Computed values

When an ordered monolayer of the carboxylic acid C3H6O2 (R-COOH → RCOO* + H*, R = ethyl, H* on a surface anion) on adsorbate-free monoclinic HfO2(001) surface is calculated with r2SCAN+rVV10 on rev-vdW-DF2 geometries (remark: this kind of calculation missed its lab check; at one density or more, includes a rearrangement of the surface), the grafting density that minimizes the energy per molecule (candidates 2.53 and 3.79) is 2.53 molecules/nm². We ran r2SCAN+rVV10 on rev-vdW-DF2 geometries on an ordered monolayer of the phosphonic acid C4H11O3P (R-PO(OH)2 → RPO3* + H2, R = butyl) on clean Cu(111) (remark: this kind of calculation missed its lab check; at one density or more, includes a rearrangement of the surface; at one density or more, without spin, though the layer may be magnetic) and found that its molecular areal density of lowest energy per molecule (candidates 3.64, 4.55 and 5.21) is 4.55 molecules/nm². When an ordered monolayer of the sulfonic acid C18H38O3S (R-SO3H → RSO3* + H*, R = octadecyl, H* on a surface anion) on clean Cu2O(111) surface is calculated with BEEF-vdW on rev-vdW-DF2 geometries (remark: this kind of calculation missed its lab check; a non-stoichiometric surface may be more stable; at one density or more, not every molecule is bonded to the surface; at one density or more, protons moved, so the layer isn't quite the equation's product; at one density or more, includes a rearrangement of the surface), the grafting density that minimizes the energy per molecule (candidates 3.23 and 4.84) is 3.23 molecules/nm². When an ordered monolayer of the phosphonic acid C8H19O3P (R-PO(OH)2 → RPO3H* + ½ H2, R = octyl) on bare Ru(0001) is calculated with BEEF-vdW on rev-vdW-DF2 geometries (remark: this kind of calculation missed its lab check), the molecular areal density of lowest energy per molecule (candidates 3.17, 3.97 and 4.54) is 3.17 molecules/nm².